Computed values

crystal & case & method & remark & result \\
\hline
amorphous InGaZnO4 with 6.9 OH/nm² & band of the bend of OH bonded to two Zn (the highest in wavenumber of 3 such; one mode per cell) at the reacting site before the step O-MoO2Cl* + H2O → O-MoO2(OH)* + HCl (earlier: MoO2Cl2 binds at O-H and loses Cl as HCl), cell covering 1.2 square nanometres & DFT (PBEsol) & not checked against measurements; one small patch, and a learned potential made the glass; rough, from few k-points & sum of the two in-plane components of the infrared intensity per cell 99 km/mol \\
clean Si0.25Ge0.75(001)-2×1 & band of the scissor of PH2 bonded to Si (one mode per cell) at the reacting site after the step PH3(g) → PH2* + H* (at the two atoms of one dimer (bare Si and bare Si)), 2.5 nm² cell & rev-vdW-DF2 & not checked against measurements; the product may have lower forms & out-of-plane IR intensity per cell 2.2 km/mol \\
Si0.5Ge0.5(100), with OH on each dimer's Si and H on its Ge, on alternate sides of the row & band of the torsion of OH bonded to Si (2 modes per cell) at the reacting site after the step O-H* + MoO2Cl2 → O-MoO2Cl* + HCl, 1.2 nm² cell & r2SCAN+rVV10 & not checked against measurements; one random arrangement of the alloy; the product may have lower forms & out-of-plane IR intensity per cell 1.4 km/mol \\
amorphous SiO2 with 4.1 OH per nm² & band of the Si-O stretch of OH bonded to Si (mixed with the motion of the slab's own bonds; the lower in wavenumber of 2 such; 4 modes per cell) at the reacting site before the step O-H* + SiMe2(NMe2)2 → O-SiMe(NMe2)2* + CH4, 1.5 nm² cell & DFT (PBEsol) & not checked against measurements; one small patch, and a learned potential made the glass; rough, from few k-points & sum of the two in-plane components of the infrared intensity per cell 580 km/mol \\
β-Si3N4(0001) with 6.0 NH2 and 6.0 NH per nm² & band of the rock of CH3 bonded to N (the 2nd highest in wavenumber of 3 such; one mode per cell) at the reacting site after the step N-H* + Mo(NtBu)2(NMe2)2 → N-Mo(NtBu)2(NMe2)* + HNMe2, 1.5 nm² cell & rev-vdW-DF2 & not checked against measurements; the product may have lower forms & out-of-plane IR intensity per cell 2.8 km/mol \\
uncovered (0001) face of ruthenium & band of the antisymmetric Ru-C stretch of CH2 bonded to three Ru (the lower in wavenumber of 2 such; one mode per cell) at the reacting site after the step Me* → CH2* + H* (earlier: Me is adsorbed alone), cell covering 1.0 square nanometres & DFT (PBEsol) & not checked against measurements; the product may have lower forms & out-of-plane IR intensity per cell 0.1 km/mol \\
Si(001)-(2×1):H surface (termination intact outside the sites involved) & band of the Ge-H stretch of GeH bonded to three Si (one mode per cell) at the reacting site after the step H2O(g) → OH* + H* (at the two atoms of one dimer (bare Si and bare Ge)), cell covering 2.4 square nanometres & r2SCAN+rVV10 & not checked against measurements; the product may have lower forms & out-of-plane IR intensity per cell 25 km/mol \\
hydroxylated α-Al2O3(1-102), with 4.1 terminal OH and 4.1 bridging OH per nm² & band of the antisymmetric deformation of CH3 bonded to Si (6 modes per cell) at the reacting site after the step O-H* + SiMe3(NMe2) → O-SiMe3* + HNMe2, 1.2 nm² cell & DFT (PBEsol) & not checked against measurements; the product may have lower forms; rough, from few k-points & sum of the two in-plane components of the infrared intensity per cell 7.9 km/mol \\
Ge(100)-(2×1), with one H on each dimer atom & band of the antisymmetric deformation of CH3 bonded to C (2 modes per cell) at the reacting site after the step Ge-H* + Hf(NEtMe)4 → Ge-NEtMe* + HfH(NEtMe)3, 1.3 nm² cell & rev-vdW-DF2 & not checked against measurements; the product may have lower forms & out-of-plane IR intensity per cell 3.6 km/mol \\
bare rutile-type SnO2(110) & band of the Sn-O stretch of O bonded to Hf and two Sn (mixed with the skeletal bend at Hf bonded to three Cl and three O; skeletal bend at Sn bonded to six O; one mode per cell) at the reacting site after the step HfCl4 → HfCl3* + Cl*, cell covering 1.3 square nanometres & r2SCAN+rVV10 & not checked against measurements; the product may have lower forms; less sure, as it couples to atoms that were held & out-of-plane IR intensity per cell 34 km/mol \\
Ir(111), with a quarter layer of O in fcc hollows (2×2) & band of the C-C stretch of CH3 bonded to C (mixed with the rock of CH3 bonded to C; bend of CH bonded to two C and Ru; one mode per cell) at the reacting site after the step Ru(EtCp)2 → C14H17Ru* + H* (Ru(EtCp)2 dissociates at a C-H bond of an ethyl's CH3), cell covering 1.0 square nanometres & r2SCAN+rVV10 & not checked against measurements; the product may have lower forms & out-of-plane IR intensity per cell 0.0 km/mol \\
bare Al(111) & band of the C-C stretch of CH3 bonded to C (mixed with the C-C stretch of C bonded to three C and Ru; the lower in wavenumber of 2 such; one mode per cell) at the reacting site after the step Ru(dmbd)(CO)3 → Ru(dmbd)(CO)2* + CO* (dmbd = 2,3-dimethylbutadiene), 1.1 nm² cell & r2SCAN+rVV10 & not checked against measurements; the product may have lower forms & out-of-plane IR intensity per cell 0.7 km/mol \\
uncovered (110) face of molybdenum & band of the torsion of CH3 bonded to C (one mode per cell) at the reacting site after the step Ru(dmbd)(CO)3 → Ru(dmbd)(CO)2* + CO* (dmbd = 2,3-dimethylbutadiene), cell covering 1.1 square nanometres & r2SCAN+rVV10 & not checked against measurements; the product may have lower forms & out-of-plane IR intensity per cell 0.0 km/mol \\
amorphous HfO2 with 6.7 OH/nm² & band of the bend of OH bonded to two Hf (the 4th highest in wavenumber of 4 such; one mode per cell) at the reacting site before the step O-H* + HfCl4 → O-HfCl3* + HCl, cell covering 1.2 square nanometres & r2SCAN+rVV10 & not checked against measurements; one small patch, and a learned potential made the glass; less sure, as it couples to atoms that were held & out-of-plane IR intensity per cell 26 km/mol \\